First-principles data

RPBE run on substitutional Ni on Ti sites at the (011) twin boundary of C54-TiSi2, areal solute density 1/1.13 nm⁻², indices referred to a cell with a < b < c (remark: not checked against measurements) finished: solute binding energy at the most stable site relative to a substitutional site in bulk TiSi2, negative if bound = -0.07 eV
DFT-r2SCAN run on Ti substituting for Si at the coincidence interface of C54 TiSi2(001) with bcc Ta(110), substituting on the most compressed Si site, one antisite atom per 1.18 nm², matched at 6:15 surface cells, rotated by 10.7°, Ta strained by 1.6% and 0.2%, with a the shortest axis and c the longest (remark: not checked against measurements; an idealized interface, with no sites tried inside the Ta) finished: solute segregation energy, referenced to a substitutional site in bulk TiSi2 (negative values favour segregation) = -0.72 eV
DFT-r2SCAN run on Ti substituting for Si at the metastable form of the coincidence interface of C54 TiSi2(001) with N-terminated wurtzite AlN(000-1), substituting for Si 2.8 Å from the interface plane, one antisite atom per 0.79 nm², matched at 4:9 surface cells, rotated by 0.1°, AlN strained by 2.5% and 1.9%, with a the shortest axis and c the longest (remark: not checked against measurements; an idealized interface, with no sites tried inside the AlN; the clean interface may be only metastable) finished: solute segregation energy, referenced to a substitutional site in bulk TiSi2 (negative values favour segregation) = -1.33 eV
DFT-PBEsol run on Si substituting for Ti at the metastable form of the coincidence interface of C54 TiSi2(001) with N-terminated TiN(111), one antisite per 1.38 nm² of interface, 7:19 surface-cell match, rotation angle 4.2°, TiN under -3.1% and -3.6% in-plane strain, a shortest, c longest (remark: not checked against measurements; an idealized interface, with no sites tried inside the TiN; the clean interface may be only metastable) finished: solute binding energy at the most stable site relative to a substitutional site in bulk TiSi2, negative if bound = -2.37 eV
DFT-PBEsol run on Si substituting for Ti at the coincidence interface of C54 TiSi2(001) with Si-terminated 3C-SiC(111), one antisite per 0.59 nm² of interface, 3:7 surface-cell match, rotation angle 10.7°, SiC under 1.6% and 1% in-plane strain, a shortest, c longest (remark: not checked against measurements; an idealized interface, with no sites tried inside the SiC; the antisite atom relaxes over 1 Å off that site) finished: solute binding energy at the most stable site relative to a substitutional site in bulk TiSi2, negative if bound = -2.33 eV
r²SCAN+rVV10 run on B substituting for Si at the coincidence interface of C54 TiSi2(001) with two sheets of graphene, substituting for Si 4.6 Å from the interface plane, one solute atom per 0.59 nm², matched at 1:4 surface cells, rotated by 0.1°, graphene strained by -2.8% and -3.4%, with a the shortest axis and c the longest (remark: not checked against measurements; an idealized interface, with no sites tried inside the graphene; the solute relaxes over 1 Å off that site) finished: solute segregation energy, referenced to a substitutional site in bulk TiSi2 (negative values favour segregation) = -0.93 eV
DFT-r2SCAN run on substitutional Ti on the Si site at the coherent C54 TiSi2(001)/O-terminated α-quartz SiO2(0001) interface, one antisite per 0.59 nm² of interface, 1:1 surface-cell match, rotation angle 0.1°, SiO2 under -2.9% and -3.4% in-plane strain, a shortest, c longest (remark: not checked against measurements; an idealized interface, with no sites tried inside the SiO2; the antisite atom relaxes over 1 Å off that site) finished: solute binding energy at the most stable site relative to a substitutional site in bulk TiSi2, negative if bound = -2.35 eV
RPBE run on Al substituting for Ti at the coincidence interface of C54 TiSi2(001) with Ta-terminated WC-type TaN(0001), one solute atom per 1.38 nm², matched at 7:19 surface cells, rotated by 4.2°, TaN strained by -1.2% and -1.8%, with a the shortest axis and c the longest (remark: not checked against measurements; an idealized interface, with no sites tried inside the TaN) finished: solute binding energy at the most stable site relative to a substitutional site in bulk TiSi2, negative if bound = -1.85 eV